First-principles data

Task: estimate the r2SCAN+rVV10 result for InTiSeBr5 [P2].
Answer: formation energy from the elements -1.13 eV atom⁻¹

Q: What does r2SCAN+rVV10 give for BaCd [Pm-3m, no. 221]?
A: The formation energy from the elements is -0.34 eV atom⁻¹.

Q: What does r2SCAN give for HfRh3B4 [P63/m]?
A: The formation energy from the elements is -0.59 eV atom⁻¹.

Task: estimate the r2SCAN result for In2GaAlO6 [Pm, no. 6].
Answer: formation energy from the elements -2.25 eV atom⁻¹

Q: What does r2SCAN+rVV10 give for NaLiPt2Al2 [P-3m1, no. 164]?
A: The formation energy from the elements is -0.66 eV atom⁻¹.

Q: What does r2SCAN+rVV10 give for hexagonal antiperovskite Ba3SbN [P63/mmc]?
A: The formation energy from the elements is -1.13 eV atom⁻¹.

Task: estimate the r2SCAN result for olivine-type LiScSiO4.
Answer: formation energy from the elements -3.23 eV atom⁻¹

Q: What does PBE give for CsCl-type LuPd?
A: The formation energy from the elements is -0.91 eV atom⁻¹.

Q: What does r2SCAN give for BaSrLaCu2O6 [I4mm, no. 107] (nonmagnetic calculation)?
A: The formation energy from the elements is -2.21 eV atom⁻¹.

Q: What does r2SCAN give for Sr2Pd2In [C2/c, no. 15]?
A: The formation energy from the elements is -0.71 eV atom⁻¹.

Q: What does r2SCAN give for ordered In0.5Al0.5Se [I4/mcm, no. 140]?
A: The formation energy from the elements is -0.80 eV atom⁻¹.

Task: estimate the LDA result for Hf12Ti9Mo4Sn15 [P63/mcm, no. 193].
Answer: formation energy from the elements -0.39 eV atom⁻¹

Q: What does r2SCAN give for Pt8In2Po [P4/mmm]?
A: The formation energy from the elements is -0.30 eV atom⁻¹.

Task: estimate the r2SCAN result for HfIrPd2 [P4/mmm].
Answer: formation energy from the elements -0.79 eV atom⁻¹

Q: What does r2SCAN give for RhGeP [Pmn21, no. 31]?
A: The formation energy from the elements is -0.51 eV atom⁻¹.

Task: estimate the r2SCAN result for Ag3NbS4 [I-42m].
Answer: formation energy from the elements -0.55 eV atom⁻¹

Q: What does r2SCAN give for antiperovskite Ca3PbO?
A: The formation energy from the elements is -1.76 eV atom⁻¹.

Task: estimate the r2SCAN result for Gd3Y2Pt2Ge [I-42m, no. 121].
Answer: formation energy from the elements -0.95 eV atom⁻¹

Task: estimate the PBE result for CeB2 [P6/mmm, no. 191].
Answer: formation energy from the elements -0.49 eV atom⁻¹

Q: What does PBE give for La2Tl [I4/mmm, no. 139]?
A: The formation energy from the elements is -0.26 eV atom⁻¹.

Q: What does r2SCAN+rVV10 give for half-Heusler HfIrSb [F-43m, no. 216]?
A: The formation energy from the elements is -1.03 eV atom⁻¹.

Q: What does r2SCAN give for LaPdP [P63/mmc, no. 194]?
A: The formation energy from the elements is -1.44 eV atom⁻¹.

Task: estimate the r2SCAN+rVV10 result for K2CuNbSe4 [Fddd, no. 70].
Answer: formation energy from the elements -1.08 eV atom⁻¹

Task: estimate the r2SCAN+rVV10 result for α-tin monoxide [P4/nmm, no. 129].
Answer: formation energy from the elements -1.43 eV atom⁻¹
When it is measured, the formation enthalpy is -68.4 kcal/mol (single crystal, 298 K).

Task: estimate the r2SCAN+rVV10 result for LuInF6 [R-3, no. 148].
Answer: formation energy from the elements -3.58 eV atom⁻¹

Task: estimate the r2SCAN result for magnesium cyanamide [R-3m, no. 166].
Answer: formation energy from the elements -0.76 eV atom⁻¹
Experiment gives MgCN2 (R-3m) a formation enthalpy of -60.3 kcal/mol (298 K).

Q: What does r2SCAN+rVV10 give for K2CuVSe4 [Fddd, no. 70]?
A: The formation energy from the elements is -1.04 eV atom⁻¹.

Q: What does r2SCAN give for NaMgAlF6 [Imma]?
A: The formation energy from the elements is -3.65 eV atom⁻¹.

Task: estimate the r2SCAN result for metamunirite (sodium metavanadate).
Answer: formation energy from the elements -2.49 eV atom⁻¹
In the lab, NaVO3 (monoclinic, C2/c) shows a formation enthalpy of -1191.6 kJ/mol (298 K).

Task: estimate the r2SCAN result for Cu6Ga4S9 [P1, no. 1].
Answer: formation energy from the elements -0.59 eV atom⁻¹

Task: estimate the r2SCAN result for LaThB2C2 [P2/m].
Answer: formation energy from the elements -0.50 eV atom⁻¹

Task: estimate the r2SCAN result for LaNi2Al3 [Cmcm, no. 63].
Answer: formation energy from the elements -0.65 eV atom⁻¹